Calculated properties

crystal & space group & case & functional & remark & magnetic moment [μB/atom] \\
\hline
Mo-Fe-Pt-Ni compound MoFePtNi & - & (100)-oriented slab, about 7 Å thick & optPBE-vdW & - & 0.45 \\
Mn3Si4 (manganese silicide) & I4/mmm, no. 139 & (001) face, 9.2 Å film & DFT (PBEsol) & - & 0.00 \\
SrFeB (strontium iron boride) & P4/nmm, no. 129 & (100) face, 9.2 Å film & HSE06 hybrid DFT & - & 0.63 \\
Ir2RhCo3 & P3m1 & (11-20) surface, 5.3 Å film & DFT (PBEsol) & - & 0.96 \\
Nd2Fe2O3Se2 & I4/mmm, no. 139 & - & DFT (PBEsol) & - & 1.45 \\
Hf2VSnSe8 (hafnium vanadium tin selenide) & P2/m, no. 10 & ultrathin sheet, 1 layer & rVV10 & not the ground state & 0.08 \\
BaNiO2 (barium nickel oxide) & - & (100)-oriented slab, about 14 Å thick, with Se for the outermost O & DFT (PBEsol) & - & 0.04 \\
Hf2WTiO8 & Cmm2 & (010) surface, 10.1 Å film & DFT (PBEsol) & - & 0.11 \\
Rh-Co compound RhCo3 & Pm-3m, no. 221 & - & DFT (PBEsol) & - & 1.38 \\
Ni-Co-Al-Ru compound Ni6Co8AlRu & I4/mmm, no. 139 & - & DFT (PBEsol) & - & 0.92 \\
BaVSn2F8 & P-1 & (110) surface, 10.4 Å film & HSE06 hybrid DFT & doubtful: the run may have ended in a false, metastable or unconverged electronic or spin state & 0.19 \\
Rb2RuI6 & Fm-3m & (111) surface, 6.4 Å film & r2SCAN+rVV10 & - & 0.22 \\
Pd-Ni compound Pd3Ni & - & (0001)-oriented slab, about 9 Å thick, with Pt for the outermost Pd & DFT-LDA & - & 0.46 \\
Cr-Pd compound CrPd8 & I4/mmm, no. 139 & (100) face, 12.3 Å film & r2SCAN meta-GGA & not the ground state & 0.24 \\
ordered Mn2Ga0.5Al2.5(100) surface & C2/m, no. 12 & 5.9 Å film & HSE06 hybrid DFT & - & 1.58 \\
RbCeSe2 (rubidium cerium selenide) & R-3m, no. 166 & - & r2SCAN+SOC & - & 0.25 \\